Computed values

Task: estimate the GGA-PBEsol result for trigonal NaAlS₂ in P3̄m1.
Answer: volume per atom 17.8 Å³ per atom